DFT results

Within HSE12, the (11-20) surface of CeTi2O6 (space group P-31m) (10.1 Å film) is found to have a calculated energy band gap of 4.3 eV. As measured, bulk CeTi2O6 (C2/m) has a band gap of 2.7 eV.
Pb substituting for Si (site 5 of 7) in Sn4Ge5Si7 (space group P3m1) (1 in 21) was studied in DFT (PBEsol), where its energy of substitution equals 0.4 eV.
Within PBEsol+D3(BJ), SnSi5C6 (space group P-4m2, no. 115) is found to have a calculated largest gap near EF of 0.979 eV and a calculated energy separation between the highest filled and lowest empty states of 0.979 eV.
Within r2SCAN+SOC, gallium at the mercury position (GaHg) (9-fold site) in Ca5Hg3 (space group Fmmm, no. 69) (1 in 12) (remark: doubtful: it includes the strain energy of another functional's geometry) is found to have an energy of substitution of 0.4 eV.
Within DFT-LDA, MgCu3O4 (space group Cmmm, no. 65) is found to have a net magnetization of 0.2 μ_B/atom.
The (110) surface of MgHfZn2 (space group Fm-3m, no. 225) (9.1 Å film) was studied in r2SCAN+SOC, where its surface formation energy equals 1.4 J m⁻².
Within r2SCAN meta-GGA, the (100) surface of Mn3Zn2Ga2 (space group C2/m, no. 12) (9.0 Å film) is found to have a net magnetization of 1.4 μ_B/atom.
Ca2Pd2Bi (space group P4/mbm) was studied in DFT (PBEsol) (remark: without LO-TO splitting), where its highest optical phonon frequency at Γ equals 221 cm^-1.
Within HSE06 hybrid DFT, the (110) surface of MnFe2Co (space group Pmm2, no. 25) (7.9 Å film) (remark: doubtful: it includes the strain energy of another functional's geometry) is found to have a surface formation energy of 1.9 J m⁻².
Within r2SCAN meta-GGA, Mg substituting for Sc in ScPtGa (space group P-6m2) (1 in 12) is found to have an electronic density of states near the Fermi level (within about 0.4 eV) of 0.534 states/eV per atom.
Within r2SCAN meta-GGA, ordered SnGe1.5Si0.5N4 (space group Imm2, no. 44) is found to have an a of 5.953 angstrom, a cell parameter along the b axis of 5.989 angstrom and a cell length c of 8.418 angstrom.
Within SevenNet-0 (machine-learned potential), SrMgO2 (space group P3_121, no. 152) is found to have a bulk modulus B of 83 GPa.